{"formula": "orthorhombic Sc4As3Te", "sg": "Cmmm, orthorhombic", "case": "I-on-Te substitution (I_Te), 1 in 4", "xc": "rev-vdW-DF2", "density of states N(E) averaged over approximately EF ± 0.4 eV [states/eV per atom]": 0.352}
{"formula": "rhombohedral Mo4W2TaTi", "sg": "R-3m, rhombohedral", "case": "Nb-on-Ti substitution (Nb_Ti), 16.7% Nb", "xc": "r²SCAN", "density of states N(E) averaged over approximately EF ± 0.4 eV [states/eV per atom]": 0.566}